| crystal | symmetry | method | C$_{abs}$/V of a small sphere in water (400–700 nm) [μm²/μm³] | C$_{abs}$/V of a small sphere in water (700–1350 nm) [μm²/μm³] |
|---|---|---|---|---|
| AcIrSbO | P4/nmm | DFT-r2SCAN | 12 | 6.1 |